Simulation summary

Within binary-encounter-Bethe (BEB) theory on G0W0 levels//ωB97X-D3(BJ), gaseous W(N2) (name: (dinitrogen)tungsten) (remark: not checked against measurements; a ground state's spin is unsure) is found to have a total electron-impact ionization cross section at 8 eV of 0.583 Å², a total electron-impact ionization cross section at 10 eV of 2.01 Å², a total electron-impact ionization cross section at 12 eV of 3.37 Å², a total electron-impact ionization cross section at 15 eV of 4.93 Å², a total electron-impact ionization cross section at 20 eV of 6.90 Å² and a total electron-impact ionization cross section at 30 eV of 9.26 Å².
one F atom on free-standing pristine monolayer 1H-MoS2 was studied in rev-vdW-DF2 on r2SCAN+rVV10 geometries (remark: r2SCAN+rVV10 missed the one such barrier measured; bonds of the sheet break open; the atom probably desorbs more easily than it passes; partly strain, at r2SCAN+rVV10's lattice constant), where its barrier to pass through the sheet from where it lands equals 3.13 eV.
Within r2SCAN with a full core hole, an O atom (of a hydroxyl; neighbours In at 2.12 Å (which has 5 O), Zn at 2.17 Å (5 O), In at 2.37 Å (6 O); H at 0.973 Å; 0.97 Å from the defect) at interstitial H (charge +1; as a hydroxyl; nearest metals Ga at 2.6 Å, Zn at 2.7 Å, In at 2.7 Å, In at 3.0 Å and In at 3.0 Å) in melt-quenched amorphous InGaZnO₄ (quench rate 270 K/ps) (smeared by 1 eV, energy axis anchored to the peak position measured for ZnO) (remark: such values missed their lab check; a learned potential made the glass; includes a lasting rearrangement of the glass) is found to have an onset of the O K-edge absorption (where the cross-section reaches 0.25 Mb) of 533.10 eV, a centroid of the O K-edge absorption (over 528 to 548 eV) of 539.43 eV, a peak energy of the O K-edge absorption (1st of 3 peaks) of 536.5 eV, a peak energy of the O K-edge absorption (2nd of 3 peaks) of 541.3 eV and a peak energy of the O K-edge absorption (3rd of 3 peaks) of 544.9 eV.
Within DD-PBE0 on HSE06 geometries, a titanium–lithium defect pair (TiAl–LiAl) in wurtzite aluminum nitride (charge +1, spin 1, about C1 symmetry, nucleus: Al with 4 N at 1.87 to 1.89 Å, 1.89 Å from the atom with the most spin) (remark: the ground state is unsure; the isotropic part lacks core polarization) is found to have an isotropic ²⁷Al hyperfine coupling a of -14.5 MHz and an axial ²⁷Al hyperfine coupling b (A∥ = a + 2b) of 0.77 MHz.
the reaction Ni(dmap)2* → Ni(CH3N(CH3)CH2C(CH3)O)(dmap)* + H* on Ni/Si-terminated NiSi(111) precovered with 1.3 dmap per nm² (1.54 nm² cell, dmap: 1-dimethylamino-2-propoxide) was studied in rev-vdW-DF2 (remark: this method missed its lab check on clean surfaces' barriers; the barrier may be far too high, as the path may not begin at the reactant's lowest pose), where its activation barrier from the adsorbed reactant equals 2.14 eV and its energy of the transition state relative to the gas-phase reactant equals -2.15 eV.
Cu on Hf's site in HfSiO4 (I41/amd) was studied in r2SCAN (remark: this charge state isn't settled), where its distance from the Cu atom to its nearest neighbour, O (charge 0) equals 2.02 Å and its displacement of the Cu atom from the lattice site (charge 0) equals 0.38 Å.
Within r2SCAN on HSE06 geometries, osmium substituting for hafnium (OsHf) in baddeleyite-type hafnium oxide (charge -3, spin 1/2, about C1 symmetry, nucleus: Hf with 7 O at 2.06 to 2.32 Å and 1 Os at 2.62 Å, 2.62 Å from the atom with the most spin) (remark: hardly checked against measurements for such a metal; this charge is never the stable one; the isotropic part lacks core polarization) is found to have an isotropic ¹⁷⁷Hf hyperfine coupling a of -9.38 MHz and an axial ¹⁷⁷Hf hyperfine coupling b (A∥ = a + 2b) of -0.64 MHz.
manganese substituted for silicon at the (113) twin boundary in C54-structured TiSi₂ (area per solute 0.72 nm², axis convention a < b < c) was studied in RPBE (remark: not checked against measurements), where its segregation energy from a substitutional site in bulk TiSi2 (negative if bound) (most stable site) equals -2.04 eV.
Within r2SCAN+rVV10, hexafluoroacetylacetone (enol) adsorbed on hydroxylated wurtzite ZnO(0001), with 5.6 bridging OH per nm² (coverage 0.92 per nm², intact) (remark: the slab has an unscreened polarization field; a bond of the surface opens) is found to have a deformation energy of the surface of 3.29 eV, a deformation energy of the adsorbate of 3.65 eV, an interaction energy of the deformed adsorbate and surface of -9.44 eV and a nonlocal dispersion term of the adsorption energy of -0.60 eV.
Si–O bond cleavage in Si(OH)₂F-OSiH₃ (a cluster model of SiO₂) by H₃PO₄ in aqueous solution (6 additional explicit water molecules, 1 M etchant, associative pathway, not the lowest path found) was studied in LC-ωPBE-D3(BJ)/SMD//B3LYP-D4 (remark: this method missed its lab check), where its Gibbs energy barrier at 25 °C (largest rise from the reactants or any minimum reached first) equals 65.1 kJ/mol.
Within r2SCAN+rVV10, polar Pca2₁ Hf₀.₅Zr₀.₅O₂ containing Zn on 3.12% of cation sites together with compensating O-site vacancies on 1.56% of O sites (lattice-matched to the polar phase's (111) plane under +2% biaxial strain, own minimum-energy orientation, cation disorder from a single Zr₁₆Hf₁₅ZnO₆₃ SQS) is found to have an effective coordination number of O of 3.3 and a mean bond length of O of 2.143 Å.
Within rev-vdW-DF2, Ru(C2H5)Cp(CO)2 adsorbed on Ru(10-11) (remark: some starts fell apart, so it may be short-lived) is found to have a zero-point energy change on adsorption of -0.13 eV, a net Bader charge on the adsorbate of -1.30 e and a work function change on adsorption (one adsorbate per 1.59 nm²) of -0.49 eV.
A surface Cu atom (bonded to H and 9 Cu, and to Si of the adsorbate; level with the adsorbate-free surface's top heavy atom; one of 2 alike) beside intact adsorbed SiH3(NEt2) on uncovered (111) face of copper (surface coverage 1.14 nm⁻²) was studied in PBEsol ΔSCF on r2SCAN+rVV10 geometries (remark: its lab check passed, but had no case like this), where its core-level Cu 2p3/2 binding energy (from the Fermi level, calibrated to one measured line) equals 933.40 eV and its core-level Cu 2p3/2 binding-energy shift (relative to the substrate's own line) equals 0.59 eV.
Within rev-vdW-DF2 on r2SCAN+rVV10 geometries, one Kr atom in amorphous Al3O3N (at one cell's lowest site, centred 1.05 Å from the nearest atom of the undisturbed glass, closest contact Kr to Al 2.58 Å) (remark: not checked against measurements; a learned potential made the glass; bonds of the glass change) is found to have a solution energy (from the free gas, negative if bound) of 1.85 eV.
Within HSE06, a vacancy–zinc defect pair (VO–ZnAl) in alpha-alumina (lowest-energy structure taken separately for each charge) (remark: not checked against measurements) is found to have a transition level above valence band (0/-1) of 3.97 eV, a pressure coefficient of the transition level's height above the valence band (0/-1) of -3 meV/GPa and a pressure coefficient of the transition level's depth below the conduction band (0/-1) of 54 meV/GPa.
The etch step HF(g) → F (on 1 In) + H (on 1 As) (HF splitting its H-F bond, starting over In and As) on clean (110) facet of InAs (supercell cross-section 1.57 nm²) was studied in r2SCAN+rVV10 (remark: charges from the smooth valence density), where its Bader charge of the reacting In atom at the transition state equals 0.74 e, its Bader charge of the reacting As atom at the transition state equals -0.62 e, its Bader charge of the reacting F atom at the transition state equals -0.75 e and its Bader charge of the reacting H atom at the transition state equals 0.23 e.
Within HSE06, a silicon vacancy near the interface between SiO₂ and Si₀.₇₅Ge₀.₂₅(001) strained to the Si lattice (in the Si₀.₇₅Ge₀.₂₅, 2.2 Å away from interface 1, site bonded to 1 germanium and 3 silicon atoms) (remark: one site in one model; one charge is only metastable; includes a wider rearrangement of the stack; the carrier is trapped on other atoms nearby; its rebonding leaves an atom further out short of a bond; not converged with the cell's size; this method missed its lab check; includes rebonding) is found to have a vertical level above valence band of Si0.75Ge0.25 (charge -2 to -1) of 0.59 eV, a relaxation energy after the vertical transition (charge -2 to -1) of 0.43 eV and a mass-weighted displacement ΔQ between the charge states (-1/-2) of 16.1 amu^½ Å.
Mo on In's site in zinc-blende InP (F-43m) (net spin 2 μB at charge +1 and 1 μB at charge 0) was studied in DD-r2SCAN (remark: such values missed their lab check), where its vertical emission energy if radiative (electron capture at charge +1) equals 0.24 eV, its vertical photoionization energy (electron release from charge 0) equals 0.43 eV, its vertical emission energy if radiative (hole capture at charge 0) equals 1.05 eV and its vertical photoionization energy (hole release from charge +1) equals 1.24 eV.
The reaction Zn* + F* + CF3COOH(g) → Zn(CF3COO)* + HF(g) at a top Zn atom (originally bonded to 5 F) on ZnF₂(110) surface (1.65 nm^2 surface supercell) was studied in HSE06-D3(BJ)//r2SCAN+rVV10 (remark: not checked against measurements), where its reaction energy of the ligand's uptake equals -0.58 eV.
the reaction (CH3)3CNH2* → CH3C(CH2)(CH3)NH2* + H* on Ir(111) precovered with 1.9 hfac per nm² (1.61 nm² cell, hfac: hexafluoroacetylacetonate) was studied in RPBE//rev-vdW-DF2 (remark: the reactant is unbound in this method, so this means little), where its activation barrier from the adsorbed reactant equals 0.84 eV.
Within collision-limit rate theory on CCSD(T)//ωB97X-D3(BJ), the gas-phase abstraction Si(CH3)3(N(CH3)2) + Br → Si(CH3)3(N(CH2)(CH3)) + HBr (remark: this method's rates of abstraction were about tenfold off measurements; no saddle was found, and the real rate may be far lower) is found to have a log10 of an upper bound on the rate constant in cm³ molecule⁻¹ s⁻¹ (100 °C, high-pressure limit) of -9.9, a log10 of an upper bound on the rate constant in cm³ molecule⁻¹ s⁻¹ (200 °C, high-pressure limit) of -9.6, a log10 of an upper bound on the rate constant in cm³ molecule⁻¹ s⁻¹ (300 °C, high-pressure limit) of -9.5 and a log10 of an upper bound on the rate constant in cm³ molecule⁻¹ s⁻¹ (400 °C, high-pressure limit) of -9.4.
Within r2SCAN+rVV10, MeSH adsorbed on bare monoclinic ZrO2(-111) (coverage 0.75 per nm², reacted: split into CH3S (on Zr) and H (on O), 1 S-H bond opened) (remark: not checked against measurements; other products may be lower) is found to have a reactive adsorption energy from the gas (negative if exothermic) of -1.60 eV.
Within r2SCAN, an O atom (bonded to 2 In and 1 Zn; 2.88 Å from the defect) at an O vacancy with one H 2.2 Å away (charge -1; as H on metal; the missing O was bonded to 1 In, 1 Ga and 2 Zn; the metals nearest to the vacant site are Zn at 1.4 Å, Ga at 1.5 Å, Zn at 2.0 Å, In at 2.4 Å and Zn at 3.4 Å) in amorphous InGaZnO_x (In/Ga/Zn molar ratio 4/2/3) (remark: not checked against measurements; a learned potential made the glass; it may ionize in a larger cell; metals trap two of the electrons, and in HSE06 such forms are almost never as stable as charge +1; without the cell's charged background, about 0.2 eV higher per unit of positive charge; with the core hole its sign may differ) is found to have an initial-state O 1s binding-energy shift (relative to its element's mean in the defect-free film) of -0.38 eV and an initial-state O 1s binding-energy shift (relative to the same atom without the defect) of -0.03 eV.
A hydrogen–hafnium defect pair (Hᵢ–Hf_La) in A-lanthanum oxide (lowest-energy structure taken separately for each charge) was studied in r2SCAN (remark: not checked against measurements), where its transition level above valence band (+2/0) equals 2.60 eV, its pressure coefficient of the transition level's height above the valence band (+2/0) equals -8 meV/GPa and its pressure coefficient of the transition level's depth below the conduction band (+2/0) equals 10 meV/GPa.
Within ωB97M-V/SMD//B3LYP-D4 with no outer waters, the aqueous conversion of [Cd(C2HO4)(H2O)5]⁺ (octahedral, singlet, ligand bound by 1 carboxyl O, protonated at carboxyl O) to [Cd(C2HO4)(H2O)4]⁺ (octahedral, singlet, ligand bound by 2 carboxyl O, protonated at carboxyl O) (balanced by liquid water; ligand, in any protonation state: oxalate) (remark: not checked against measurements) is found to have a standard Gibbs energy change at 25 °C of -4.9 kJ/mol.
thermal atomic layer deposition of Co on Co(0001) from Co(CO)₃(NO) and H₂O₂, with Co(CO)₃(NO) dosed first (doses: 10 Pa for 2 s then 100 Pa for 10 s, with 5 s purges) was studied in a mean-field microkinetic model on RPBE//rev-vdW-DF2 (worse than guessing on published processes) (remark: this model missed its lab check; the model has no sink for the precursor's carbon, so any that stays limits growth), where its lowest temperature of the ALD window (scanned from 50 to 400 °C) equals 175 °C.
Within HSE06 on r2SCAN geometries, ruthenium replacing silicon at the Shockley partial of 90° character in silicon (Si) (Fd3̄m) (Burgers vector 1/6⟨112⟩, line along ⟨110⟩, glide plane (111), core structure: glide set, with the double-period reconstruction, one defect per 15.4 Å of line) (remark: the same calculation in r2SCAN missed its lab check) is found to have a binding energy to the dislocation (positive if they attract, Fermi level 0.09 eV above the valence band) of 0.38 eV and a binding energy to the dislocation (positive if they attract, Fermi level 0.97 eV above the valence band) of 0.82 eV.
Within r2SCAN, Pd at the Σ13 (431)[-111] symmetric tilt grain boundary in bcc Mo (substituting for Mo 1.7 Å from the boundary plane, one solute atom per 1.01 nm²) (remark: this method missed its lab check) is found to have a segregation energy from a substitutional site in bulk Mo (negative if bound) of -0.59 eV.
An O atom (neighbours Zn at 2.10 Å (which has 4 O), In at 2.10 Å (5 O), In at 2.18 Å (5 O), In at 2.24 Å (6 O)) in amorphous InGaZnO_x (In/Ga/Zn molar ratio 3/1/1) (quenched sample no. 5, free of defects, convolved with a 1 eV broadening function, energies calibrated on the observed peak of ZnO) was studied in r2SCAN with a full core hole (remark: such values missed their lab check; a learned potential made the glass), where its onset of the O K-edge absorption (where the cross-section reaches 0.25 Mb) equals 531.24 eV, its centroid of the O K-edge absorption (over 528 to 548 eV) equals 538.63 eV, its peak energy of the O K-edge absorption (1st of 4 peaks) equals 533.5 eV, its peak energy of the O K-edge absorption (2nd of 4 peaks) equals 537.9 eV, its peak energy of the O K-edge absorption (3rd of 4 peaks) equals 539.9 eV and its peak energy of the O K-edge absorption (4th of 4 peaks) equals 545.5 eV.
Within RPBE//rev-vdW-DF2, atomic N adsorbed on Si-terminated NbSi2(10-12) precovered with 5.9 N per nm² (1.53 nm² cell) (remark: the same calculation in rev-vdW-DF2 missed its lab check on clean surfaces; the surface itself rearranges; the layer rearranges into a lower form than its reference) is found to have a formation energy (against NH3(g) and H2(g)) of 0.65 eV and a change in adsorption energy from the clean surface (positive if weaker) of 0.58 eV.
the elementary step AlH₂(N(CH₃)₃)* → AlH(N(CH₃)₃)* + H* over the Al/Ru-terminated RuAl(110) slab was studied in optB88-vdW//rev-vdW-DF2 (remark: the same calculation in rev-vdW-DF2 missed its lab check), where its activation barrier from the adsorbed reactant equals 0.04 eV.
Within r2SCAN+rVV10, the band of the rock of NH2 bonded to Si (2 modes per cell) at the reacting site after the step N-H* + Si(nPr)Cl3 → N-Si(nPr)Cl2* + HCl on β-Si₃N₄(0001) with surface densities of 6.0 nm⁻² for NH₂ and 6.0 nm⁻² for NH (supercell cross-section 1.5 nm²) (remark: not checked against measurements; the product may have lower forms) is found to have an infrared intensity (per cell, field normal to the surface) of 11 km/mol.